Calculated properties

| crystal | theory | remark | activation barrier from the adsorbed reactant [eV] |
|---|---|---|---|
| surface decomposition of Rh(CH2CHCH)* to Rh* + CH2CHCH* over Rh(100) | optB88-vdW//rev-vdW-DF2 | the same calculation in rev-vdW-DF2 missed its lab check | 0.25 |